DFT results

compound & symmetry & case & method & result \\
\hline
Zr₂AsO₂ & P6₃/mmc & - & DFT-PBE & calculated band gap 0.00 eV \\
(POCl₃)(Cl₂) & Pc & gap: HSE06, wavelength: 589, thickness: 500 & r2SCAN+D4 with independent particles and HSE06's gap, at 589 nm & refractive index at 589 nm, if that lies below the direct gap 1.68; birefringence at 589 nm, if that lies below the direct gap 0.162 \\
Mg4Sb2S & R3m & - & DFT-r2SCAN & energy of formation -0.73 eV/atom \\
Ca-Au-In compound CaAuIn & Pnma & - & DFT-PBE & density 7.92 g/cm³; energy above competing phases -38 meV/atom; cohesive energy 3.10 eV/atom; states at Fermi level 0.46 per eV per atom \\